1. chalcopyrite copper indium sulfide, Rh<sub>Cu</sub> defect, substituted fraction x = 1/8: MACE-MPA-0 (machine-learned potential) energy of substitution 1.21 eV
2. TiNb<sub>2</sub>Zn<sub>6</sub> (space group P6/mmm, No. 191): PET-OMat-S (machine-learned potential) lowest zone-center optical phonon frequency (negative if imaginary) 85.08 1/cm
3. Ta<sub>4</sub>InC<sub>3</sub> (space group P6<sub>3</sub>/mmc, No. 194): PET-OMat-S (machine-learned potential) G<sub>Hill</sub> 130.8 GPa, Hill Young's modulus E<sub>H</sub> 327.9 GPa, second-order elastic constant C<sub>11</sub> 406.7 GPa, second-order elastic constant C<sub>12</sub> 135.7 GPa, second-order elastic constant C<sub>13</sub> 141.0 GPa, second-order elastic constant C<sub>33</sub> 346.6 GPa
4. TaIr (space group P4/mmm, No. 123), Ta<sub>Ir</sub>[0] defect, cell size N<sub>atoms</sub> = 32: r2SCAN mean outward relaxation of the nearest neighbours around the defect 0.070 angstrom, greatest distance moved by any host atom 0.245 angstrom
5. La<sub>5</sub>Ru<sub>3</sub>Ga<sub>2</sub> (space group I2<sub>1</sub>3, No. 199), In<sub>Ga</sub> defect, substituted fraction x = 1/8: PBEsol calculated energy gap between occupied and unoccupied states 0.000 eV
6. Sn<sub>4</sub>Bi<sub>2</sub>P (space group R-3m, No. 166): PBEsol V/N 27.8 Å³/atom
7. (001)-oriented Ba<sub>2</sub>Sr<sub>6</sub>Ca surface (space group C2/m, No. 12), film 11.9 angstroms in thickness: r2SCAN E<sub>vac</sub> − E<sub>F</sub> 2.18 eV
8. (100)-oriented BaCdAsF surface (space group P4/nmm, No. 129), film 6.6 angstroms in thickness: LDA ionisation energy 3.78 eV
9. CaCoNiGe2 (space group I-4m2), (100) surface, 7.9 Å film: PBEsol+DMFT long-time d-shell moment in the paramagnet (maximum over sites) 0.565 Bohr magnetons, maximum equal-time d-shell moment 1.442 Bohr magnetons, ratio of the quasiparticle effective mass to the band mass 1.558
10. Sc<sub>2</sub>RhGa<sub>8</sub> (space group P4/mmm, No. 123), V<sub>Sc</sub>[0] defect, cell size N<sub>atoms</sub> = 33: MS-B86bl electronic DOS in a window of about ±0.4 eV centered on the Fermi energy 0.349 states/eV per atom
11. Mg<sub>2</sub>ZnO<sub>3</sub> (space group P-3m1, No. 164): r2SCAN0 calculated largest energy gap near the Fermi level 6.238 eV, calculated energy gap between occupied and unoccupied states 6.238 eV
12. Ge4SeTe3 (space group P2/c): BEEF-vdW hole effective mass (harmonic mean over directions) 0.117 mₑ
13. (010)-oriented Nb<sub>3</sub>AsP<sub>2</sub> surface (space group Fdd2, No. 43), film 7.1 angstroms in thickness: r2SCAN E<sub>surf</sub> 2.03 J m-2
14. RaBe<sub>2</sub>P<sub>2</sub> (space group I4/mmm, No. 139): HSE06 CBM effective mass 0.29 mₑ
15. LaHfGe<sub>3</sub> (space group P6<sub>3</sub>/mmc, No. 194): PET-MAD-S 1.6 (machine-learned potential) compression modulus 87 GPa
16. (100)-oriented Pd<sub>3</sub>InSn surface (space group C2/m, No. 12), film 14.6 angstroms in thickness: r2SCAN E<sub>vac</sub> − E<sub>F</sub> 4.26 eV
17. Cu<sub>2</sub>HgGeS<sub>3</sub>Te (space group Cm, No. 8): r2SCAN+SOC (remark: doubtful: it includes the strain energy of another functional's geometry) enthalpy of formation -0.31 eV atom⁻¹
18. CoPtNi<sub>4</sub> (space group Cmmm, No. 65): PBEsol net spin moment 0.78 μB per atom
19. ScTiCu<sub>4</sub>Al<sub>2</sub> (space group P4/mmm, No. 123): PBEsol electronic DOS in a window of about ±0.4 eV centered on the Fermi energy 0.324 states/eV per atom
20. Hf2TiN3 (space group P21/m): PBEsol electronic DOS in a window of about ±0.4 eV centered on the Fermi energy 0.354 states/eV per atom
21. KCrSeTe (space group R3m, No. 160), V<sub>Te</sub>[0] defect, cell size N<sub>atoms</sub> = 28: r2SCAN calculated largest energy gap near the Fermi level 0.366 eV, calculated energy gap between occupied and unoccupied states 0.000 eV
22. HfZrTi2Te6 (space group Pm): SOGGA enthalpy of formation -0.81 eV atom⁻¹
23. Ta2Co (space group I4/mcm), Sb substituting for Ta, 1 in 16: r2SCAN+SOC electronic DOS in a window of about ±0.4 eV centered on the Fermi energy 0.872 states/eV per atom
24. LiNbO3-type ZnTiO3 (space group R3c), W substituting for Ti, 1 in 8: PBEsol (remark: doubtful: two programs disagree under PBEsol) largest local magnetic moment (spin contribution) 0.833 Bohr magnetons